Calculated properties

Q: What does HSE06 hybrid DFT give for substitutional copper on the gallium site in GaN (gallium mononitride) (most stable geometry for each charge state) (remark: not checked against measurements)?
A: The acceptor ionization energy (0/−) is 1.03 eV, the ∂(ε(0/-1) − E_VBM)/∂P is 8 meV/GPa and the pressure coefficient of E_C − ε(0/-1) is 30 meV/GPa.

Task: estimate the HSE06 hybrid DFT result for substitutional germanium on the tellurium site in 2H-molybdenum(IV) telluride (P6₃/mmc) (remark: a lower state may be missing).
Answer: acceptor ionization energy (0/−) 0.92 eV and trap depth E_c − E_t (0/−) 0.29 eV

Task: estimate the r²SCAN with HSE06 band edges result for interstitial tungsten in monoclinic hafnium(IV) oxide (P2₁/c) (remark: a lower state may be missing; spin-orbit coupling matters here, and is left out; less sure for a partly filled d or f shell; an unsure finite-size correction; a charge may not be stable; the host's gap may be too narrow).
Answer: trap level E_t − E_v (5+/4+) 1.90 eV, trap depth E_c − E_t (5+/4+) 3.79 eV, trap level E_t − E_v (4+/3+) 2.13 eV and trap depth E_c − E_t (4+/3+) 3.56 eV

Task: estimate the r2SCAN meta-GGA result for substitutional manganese on the silicon site in zincblende SiGe (F4̄3m) (ordered alloy, total magnetic moment 4 μB for q = -1 and 5 μB for q = -2) (remark: this method missed its lab check).
Answer: trap level E_t − E_v (−/2−) 0.63 eV and trap depth E_c − E_t (−/2−) 0.14 eV

Task: estimate the r²SCAN with HSE06 band edges + a hydrogenic model with r²SCAN's band mass result for substitutional germanium on the zinc site in ZnInGaO₄ (IGZO) (R3m) (remark: the host's gap may be too narrow).
Answer: trap level E_t − E_v (2+/+) 2.92 eV, trap depth E_c − E_t (2+/+) 0.11 eV, trap level E_t − E_v (+/0) 3.00 eV and donor ionization energy (+/0) 0.03 eV

Q: What does DD-RSH-CAM give for substitutional magnesium on the molybdenum site in 3R-moly disulfide (remark: a charge may not be stable; a lower state may be missing)?
A: The trap level E_t − E_v (2−/3−) is 1.34 eV and the trap depth E_c − E_t (2−/3−) is 0.04 eV.

Q: What does HSE06 hybrid DFT give for interstitial W in 4H-SiC (P63mc) (remark: a lower state may be missing; spin-orbit coupling matters here, and is left out; less sure for a partly filled d or f shell; the host's gap may be too narrow; this method missed its lab check)?
A: The trap level E_t − E_v (3+/2+) is 0.59 eV, the trap depth E_c − E_t (3+/2+) is 2.55 eV, the trap level E_t − E_v (2+/+) is 1.20 eV, the trap depth E_c − E_t (2+/+) is 1.93 eV, the trap level E_t − E_v (+/0) is 1.93 eV and the donor ionization energy (+/0) is 1.21 eV.

Q: What does HSE06 hybrid DFT give for Mg on Al's site in alpha-Al2O3 (R-3c) (in its lowest form at each charge) (remark: not checked against measurements)?
A: The trap level E_t − E_v (+/0) is 0.28 eV, the ∂(ε(+1/0) − E_VBM)/∂P is -11 meV/GPa and the pressure coefficient of E_C − ε(+1/0) is 62 meV/GPa.

Task: estimate the r²SCAN+rVV10 with HSE06 band edges result for interstitial platinum in h-boron nitride (P6₃/mmc) (remark: a lower state may be missing; spin-orbit coupling matters here, and is left out; less sure for a partly filled d or f shell; a charge may not be stable; an unsure finite-size correction; the host's gap may be too narrow).
Answer: trap level E_t − E_v (2+/+) 0.22 eV and trap depth E_c − E_t (2+/+) 5.30 eV

Q: What does r²SCAN+rVV10 give for Se-substitutional Sb in freestanding ML 2H-MoSe₂ (remark: such values missed their lab check)?
A: The trap level E_t − E_v (+/0) is -0.20 eV, the donor ionization energy (+/0) is 1.77 eV, the Fermi-level position of the +1/0 charge-state transition, with the vacuum level as zero is -5.78 eV, the acceptor ionization energy (0/−) is 0.56 eV, the trap depth E_c − E_t (0/−) is 1.01 eV and the Fermi-level position of the 0/-1 charge-state transition, with the vacuum level as zero is -5.02 eV.

Task: estimate the r²SCAN+rVV10 with HSE06 band edges + a hydrogenic model with r²SCAN's band mass result for Au on Ge's site in alpha-GeTe (R3m) (remark: spin-orbit coupling matters here, and is left out; less sure for a partly filled d or f shell; this method missed its lab check).
Answer: acceptor ionization energy (0/−) 0.00 eV and trap depth E_c − E_t (0/−) 0.72 eV

Task: estimate the r²SCAN with HSE06 band edges result for substitutional rhenium on the gallium site in β-gallium sesquioxide (C2/m) (at the 4i position with 6 O nearest neighbours at 2.00 Å on average) (remark: spin-orbit coupling matters here, and is left out; less sure for a partly filled d or f shell; an unsure finite-size correction; the carriers may be the host's own; a charge may not be stable; the host's gap may be too narrow).
Answer: trap level E_t − E_v (4+/3+) 0.38 eV and trap depth E_c − E_t (4+/3+) 3.81 eV

Q: What does r²SCAN+rVV10 give for Cl on an inner site of N in free-standing monolayer MoSi2N4 (remark: such values missed their lab check)?
A: The trap level E_t − E_v (+/0) is 0.57 eV, the donor ionization energy (+/0) is 1.33 eV and the Fermi-level position of the +1/0 charge-state transition, with the vacuum level as zero is -4.90 eV.

Task: estimate the r²SCAN with HSE06 band edges result for substitutional platinum on the silicon site in alpha-trisilicon tetranitride (P31c) (6c Wyckoff site, 4 N neighbors, mean distance 1.74 Å) (remark: spin-orbit coupling matters here, and is left out; less sure for a partly filled d or f shell; the host's gap may be too narrow).
Answer: trap level E_t − E_v (2+/+) 0.58 eV, trap depth E_c − E_t (2+/+) 5.55 eV, trap level E_t − E_v (+/0) 1.57 eV, donor ionization energy (+/0) 4.56 eV, acceptor ionization energy (0/−) 2.67 eV and trap depth E_c − E_t (0/−) 3.46 eV

Q: What does DD-RSH-CAM give for substitutional chlorine on the oxygen site in bixbyite scandium sesquioxide (remark: the host's gap may be too wide; this method missed its lab check)?
A: The trap level E_t − E_v (+/0) is 6.03 eV, the donor ionization energy (+/0) is 1.25 eV, the acceptor ionization energy (0/−) is 6.32 eV and the trap depth E_c − E_t (0/−) is 0.95 eV.

Q: What does HSE06 hybrid DFT give for N2 on Se's site in free-standing monolayer 2H-WSe2 (remark: the same atoms are lower as another defect; such values missed their lab check)?
A: The trap level E_t − E_v (+/0) is 0.22 eV, the donor ionization energy (+/0) is 1.85 eV and the Fermi-level position of the +1/0 charge-state transition, with the vacuum level as zero is -5.25 eV.